Simulation summary

With r²SCAN, we obtain for the (0001) surface plane of Ni2In3 in P-3m1, No. 164 (film 5.4 angstroms in thickness) a DOS within ~0.2 eV of EF of 0.682 states/eV per atom.